r²SCAN predicts that SiC in F-43m, cubic (at the lattice parameters of GeC) has a mean nearest-neighbour (NN) spacing of 1.979 Å and an average nearest-neighbor distance at the 4-coordinate Si site of 1.979 Å.

PBE predicts that LiAlO$_2$ in Cmmm, orthorhombic (at the lattice parameters of LiGaO$_2$) has a mean nearest-neighbour (NN) spacing of 1.854 Å and an average nearest-neighbor distance at the 4-coordinate Al site of 1.822 Å.

PBE gives B1 InN (at the lattice parameters of ScN) a mean nearest-neighbour (NN) spacing of 2.259 Å and an average nearest-neighbor distance at the 6-coordinate In site of 2.259 Å.

PBEsol predicts that Hg$_4$TeSe$_2$S in P-42m, tetragonal (at the lattice parameters of Cd$_4$TeSe$_2$S) has a mean nearest-neighbour (NN) spacing of 2.607 Å and an average nearest-neighbor distance at the 4-coordinate Hg site of 2.654 Å.

PBEsol predicts that MgCo3O4 in P2/m (-3.6% uniaxial strain along [010], other dimensions held) has a mean nearest-neighbour (NN) spacing of 2.037 Å, a minimum first-shell distance around Mg of 2.049 Å and a distance from magnesium to the furthest atom in its first coordination sphere of 2.070 Å.

r²SCAN predicts that ordered PtSi$_{0.75}$Ge$_{0.25}$ in Pm, monoclinic (+3% biaxial strain parallel to (001), zero out-of-plane strain) has a mean nearest-neighbour (NN) spacing of 2.435 Å, a minimum first-shell distance around Pt of 2.405 Å and a distance from platinum to the furthest atom in its first coordination sphere of 3.102 Å.

r²SCAN gives AlGaO$_3$ in Pnma, orthorhombic (at the lattice parameters of ScGaO$_3$) a mean nearest-neighbour (NN) spacing of 1.876 Å and an average nearest-neighbor distance at the 6-coordinate Al site of 2.153 Å.

PBEsol gives Fe$_2$YSi$_2$ in I4/mmm, tetragonal (at the lattice parameters of Fe$_2$ZrSi$_2$) a mean nearest-neighbour (NN) spacing of 2.352 Å and an average nearest-neighbor distance at the 16-coordinate Y site of 2.974 Å.

r²SCAN gives ZrSe in P6$_3$/mmc, hexagonal (at the lattice parameters of ZrTe) a mean nearest-neighbour (NN) spacing of 2.931 Å and an average nearest-neighbor distance at the 6-coordinate Se site of 2.931 Å.

PBEsol gives LiCaCuAl in F-43m (on the lattice of LiCaAgAl) a mean nearest-neighbour (NN) spacing of 2.923 Å and an average nearest-neighbor distance at the 8-coordinate Cu site of 2.923 Å.

PBE gives HfTaSi$_4$ in F222, orthorhombic (shear strain of +3.6% between the [100] and [010] directions) a mean nearest-neighbour (NN) spacing of 2.591 Å, a minimum first-shell distance around Si of 2.564 Å and a distance from silicon to the furthest atom in its first coordination sphere of 3.341 Å.

PBE gives zircon-type ScPO$_4$ in I4$_1$/amd, tetragonal (+2% biaxial strain parallel to (001), zero out-of-plane strain) a mean nearest-neighbour (NN) spacing of 1.673 Å, a minimum first-shell distance around Sc of 2.250 Å and a distance from scandium to the furthest atom in its first coordination sphere of 2.265 Å.

r²SCAN predicts that CaZrAl$_8$ in C2/m, monoclinic (at the lattice parameters of BaZrAl$_8$) has a mean nearest-neighbour (NN) spacing of 2.704 Å and an average nearest-neighbor distance at the 20-coordinate Ca site of 3.617 Å.

PBE predicts that K$_2$TaNbO$_6$ in P4mm, tetragonal (+2% biaxial strain parallel to (001), zero out-of-plane strain) has a mean nearest-neighbour (NN) spacing of 2.141 Å, a minimum first-shell distance around Nb of 1.875 Å and a distance from niobium to the furthest atom in its first coordination sphere of 2.233 Å.

PBEsol predicts that FePt$_2$Ni$_3$ in P4/mmm, tetragonal (+2% biaxial strain parallel to (001), zero out-of-plane strain) has a mean nearest-neighbour (NN) spacing of 2.561 Å, a minimum first-shell distance around Pt of 2.625 Å and a distance from platinum to the furthest atom in its first coordination sphere of 2.688 Å.

r²SCAN gives LaTaN$_2$O in Fmmm, orthorhombic (uniaxial strain ∥ [010]: +2%, transverse dimensions constant) a mean nearest-neighbour (NN) spacing of 2.157 Å, a minimum first-shell distance around Ta of 2.038 Å and a distance from tantalum to the furthest atom in its first coordination sphere of 2.098 Å.

PBE gives Nb$_2$ZrO$_6$ in Immm, orthorhombic (-2.25% biaxial strain parallel to (001), zero out-of-plane strain) a mean nearest-neighbour (NN) spacing of 2.133 Å, a minimum first-shell distance around O of 2.126 Å and a distance from oxygen to the furthest atom in its first coordination sphere of 2.528 Å.

PBE gives PbSiGe$_2$ in P3m1, trigonal (+1.5% biaxial strain parallel to (0001), zero out-of-plane strain) a mean nearest-neighbour (NN) spacing of 2.538 Å, a minimum first-shell distance around Pb of 2.707 Å and a distance from lead to the furthest atom in its first coordination sphere of 2.801 Å.

r²SCAN predicts that a sheet of Hf2TiSe6 (+2% uniaxial strain along a shortest lattice vector, other dimensions held) has a mean nearest-neighbour (NN) spacing of 2.617 Å, a separation of the outermost nuclei along the surface normal of 3.116 Å, a minimum first-shell distance around Hf of 2.640 Å and a distance from hafnium to the furthest atom in its first coordination sphere of 2.682 Å.

PBEsol gives AgCuAl$_2$ in P4mm, tetragonal (uniaxial strain ∥ [100]: +3%, transverse dimensions constant) a mean nearest-neighbour (NN) spacing of 2.674 Å, a minimum first-shell distance around Ag of 2.768 Å and a distance from silver to the furthest atom in its first coordination sphere of 2.885 Å.

PBE predicts that rock-salt NaF (shear strain of +4.5% between the [001] and [110] directions) has a mean nearest-neighbour (NN) spacing of 2.358 Å, a minimum first-shell distance around Na of 2.358 Å and a distance from sodium to the furthest atom in its first coordination sphere of 2.359 Å.

PBE gives Zr$_2$Fe$_2$AsI in R3m, rhombohedral (shear strain of +1.2% between the [1-100] and [0001] directions) a mean nearest-neighbour (NN) spacing of 2.528 Å, a minimum first-shell distance around As of 2.571 Å and a distance from arsenic to the furthest atom in its first coordination sphere of 2.923 Å.

PBE predicts that WCrO$_6$ in Cmm2, orthorhombic (at the lattice parameters of WMoO$_6$) (remark: doubtful) has a mean nearest-neighbour (NN) spacing of 1.712 Å and an average nearest-neighbor distance at the 3-coordinate Cr site of 1.639 Å.

PBE gives delafossite CuInO2 in R-3m (+2% biaxial strain in the (0001) plane, other dimensions held) a mean nearest-neighbour (NN) spacing of 1.954 Å, a minimum first-shell distance around In of 2.235 Å and a distance from indium to the furthest atom in its first coordination sphere of 2.235 Å.

r²SCAN predicts that a sheet of Mo2ReS3Se3 (-0.75% biaxial strain in its plane) has a mean nearest-neighbour (NN) spacing of 2.424 Å, a separation of the outermost nuclei along the surface normal of 3.356 Å, a minimum first-shell distance around Se of 2.516 Å and a distance from selenium to the furthest atom in its first coordination sphere of 2.540 Å.

PBE predicts that InGaO$_3$ in R-3c, rhombohedral (at the lattice parameters of InAlO$_3$) has a mean nearest-neighbour (NN) spacing of 1.965 Å and an average nearest-neighbor distance at the 6-coordinate Ga site of 1.946 Å.

PBEsol gives Na$_6$CSe in Pmmm, orthorhombic (at the lattice parameters of Na$_6$CS) a mean nearest-neighbour (NN) spacing of 2.543 Å and an average nearest-neighbor distance at the 8-coordinate Se site of 2.846 Å.

PBE predicts that Ba$_2$LaNbO$_6$ in Fm-3m, cubic (at the lattice parameters of Ba$_2$YNbO$_6$) has a mean nearest-neighbour (NN) spacing of 2.210 Å and an average nearest-neighbor distance at the 6-coordinate La site of 2.293 Å.

PBEsol gives Al$_3$Sn in Pm-3n, cubic (at the lattice parameters of Zr$_3$Sn) a mean nearest-neighbour (NN) spacing of 2.867 Å and an average nearest-neighbor distance at the 14-coordinate Al site of 3.236 Å.

PBEsol gives In$_3$AlP$_2$As$_2$ in Cm, monoclinic (+4.5% biaxial strain parallel to (100), zero out-of-plane strain) a mean nearest-neighbour (NN) spacing of 2.554 Å, a minimum first-shell distance around In of 2.598 Å and a distance from indium to the furthest atom in its first coordination sphere of 2.708 Å.

LDA gives SrMg$_2$ Laves phase (at the lattice parameters of BaMg$_2$) a mean nearest-neighbour (NN) spacing of 3.349 Å and an average nearest-neighbor distance at the 16-coordinate Sr site of 3.794 Å.

r²SCAN+D3(BJ) gives Mo2S3Te in P3m1 (-4.5% biaxial strain in the (0001) plane, other dimensions held) a mean nearest-neighbour (NN) spacing of 2.429 Å, a minimum first-shell distance around Mo of 2.367 Å and a distance from molybdenum to the furthest atom in its first coordination sphere of 2.685 Å.